First-principles data

interstitial Cl in amorphous In-Ga oxide (In:Ga = 2:1), at a site where it rests at charge -1 as a chloride ion, with Cl bonded to In at 2.49 Å, In at 2.86 Å, Fermi level at the conduction band minimum, against ½Cl2; DFT (r2SCAN) (remark: a learned potential made the glass; not checked against measurements; one site in one model); formation energy in charge state -1: -0.81 eV
INT2 for Si–Ge cleavage by HF in the SiGe cluster model SiF3-Ge(SiH3)3 in aqueous solution, 3 further explicit waters, etchant at 1 mol/L, associative path; at this point: with the bond broken and a new group on the center; B3LYP-D4/C-PCM; Si-Ge bond distance (bond to the leaving group): 4.138 Å
In-Ga-Zn oxide (amorphous, 2:1:1 metal atomic ratio), In atom (with a share of the trapped electrons; neighbours O at 2.15, 2.22, 2.30, 2.41 and 2.50 Å; nearest metal Ga at 2.80 Å; 1.76 Å from the defect) at an O vacancy holding one H (charge -1; as H on metal; the missing O was bonded to 1 In, 1 Ga and 1 Zn; nearest metals Ga at 1.5 Å, In at 1.8 Å, Zn at 2.1 Å, In at 3.6 Å and In at 3.6 Å); HSE06 on r2SCAN geometries (remark: such values missed their lab check, which had only other elements; a learned potential made the glass; it may ionize in a larger cell; metals trap two of the electrons, and in HSE06 such forms are almost never as stable as charge +1); C_Q (e²qQ/h) of ¹¹⁵In: 219 MHz; asymmetry parameter of the nuclear quadrupole interaction: 0.36
diamond-cubic Ge (Fd-3m), C on Ge's site next to N on Ge's site, in its lowest form at each charge; DFT (r2SCAN); relaxation volume ΔV_rel of the -2 charge state, Fermi energy at the valence band edge: -13.0 Å3; V_rel (q = -2, E_F = CBM): -27.9 Å3; min. slope of formation energy vs. (001) biaxial tensile strain across orientational variants of the defect, q = -2, E_F = VBM: 6 meV/%; largest (most positive) strain derivative of the formation energy among defect orientations, (001) biaxial tension, charge state -2, Fermi level at the valence band maximum: 186 meV/%; dE_f/dε for uniaxial stress ∥ [110] (ε > 0 in tension, q = -2, E_F = E_VBM, min. over orientations): -45 meV/%; formation energy change per unit tensile strain under [110] uniaxial stress, highest value over orientations, q = -2, E_F at the valence band maximum: 166 meV/%